Calculated properties

When a single Cl adatom on the uncovered wurtzite ZnO(101̄0) surface is calculated with transition-state theory on PBEsol with r2SCAN+rVV10's prefactor (remark: the same calculation in r2SCAN+rVV10 missed its lab check on barriers), the per-path rate constant for hopping in the direction with the second-lowest barrier at 25 °C is 2.2e-07 s⁻¹, the per-path rate constant for hopping in the direction with the second-lowest barrier at 100 °C is 0.0020 s⁻¹, the per-path rate constant for hopping in the direction with the second-lowest barrier at 250 °C is 70 s⁻¹ and the per-path rate constant for hopping in the direction with the second-lowest barrier at 400 °C is 23000 s⁻¹.
We ran transition-state theory on rev-vdW-DF2 with r2SCAN+rVV10's prefactor on an adsorbed Zn monomer on the p(2×2) buckled-dimer phase of clean Ge(100) (remark: the same calculation in r2SCAN+rVV10 missed its lab check on barriers) and found that its per-path rate constant for hopping in the direction with the second-lowest barrier at 25 °C is 36000 s⁻¹, its per-path rate constant for hopping in the direction with the second-lowest barrier at 100 °C is 2e+06 s⁻¹, its per-path rate constant for hopping in the direction with the second-lowest barrier at 250 °C is 2e+08 s⁻¹ and its per-path rate constant for hopping in the direction with the second-lowest barrier at 400 °C is 2.5e+09 s⁻¹.